Computed values

Calculations on an added nitrogen atom in amorphous Ta50C25N25 (in one cell, at the highest saddle of the easiest endless path, with nearby atoms C 1.48, Ta 2.06, Ta 2.06, Ta 2.09 Å away) with r²SCAN (remark: a learned potential made the glass; no mode is imaginary here, as the unstable one also moves the host) yield a N vibrational frequency (frozen host, lowest of three modes) of 325 cm^-1, a rigid-host ν_vib(N) for the middle of the three modes of 674 cm^-1 and a highest of the three N vibrational frequencies with host atoms fixed of 769 cm^-1.
With rev-vdW-DF2, we obtain for atomic N on the Cu(100) surface (the most weakly bound atom of an adsorbed layer of 10.2 N atoms/nm² (6 per cell), with the others left on the surface, most stable site) (remark: metastable, as a structure with two adatoms bonded lies lower) a N vibrational frequency (lowest of three modes, frozen lattice) of 361 cm^-1, a middle of three vibrational eigenfrequencies with only the N atom free to move of 667 cm^-1 and a highest of the three vibrational frequencies of N (host atoms fixed) of 722 cm^-1.
With r²SCAN, we obtain for an extra N atom in amorphous Mo2C (in one cell, at the most stable site, with nearby atoms Mo 2.11, Mo 2.12, Mo 2.16, Mo 2.20, Mo 2.26, Mo 2.35 Å away) (remark: a most stable site has a host atom moved to another place, and a lower one may have been missed; a learned potential made the glass) a N vibrational frequency (frozen host, lowest of three modes) of 380 cm^-1, a rigid-host ν_vib(N) for the middle of the three modes of 464 cm^-1 and a highest of the three N vibrational frequencies with host atoms fixed of 608 cm^-1.
Calculations on the transition state for diffusion of N into the stepped Ir(211) surface (the most weakly bound atom of an adsorbed layer of 5.5 N atoms/nm² (4 per cell), with the others left on the surface, between its most stable site up to 2.15 Å deep and that 2.15 to 4.3 Å deep) with rev-vdW-DF2 yield a N local-mode frequency, lower of two normal to the migration path, host frozen of 652 cm^-1 and a N local vibrational mode (LVM) frequency, higher of two normal to the migration path, host frozen of 872 cm^-1.